Calculated properties

Ba₃Fe₂O₆ (I4/mmm, no. 139); Meep, on r²SCAN with the gap of HSE06; wire-grid extinction ratio at 248 nm 18.8 dB; wire-grid transmittance at 248 nm 47 %